First-principles data

Calculations on the band of the Si-O stretch of OH bonded to Hf and Si (one mode per cell) at the reacting site after the step O-Hf(OMe)3* + H2O → O-Hf(OH)(OMe)2* + MeOH (earlier: Hf(OMe)4 monomer binds at O-H and loses OMe as MeOH) on α-cristobalite SiO2(101) with a single-silanol density of 4.9 nm⁻² (simulation cell of 1.6 nm²) with DFT-PBEsol (remark: the product may have lower forms) yield a bond length averaged over the stretching bonds of 1.676 Å.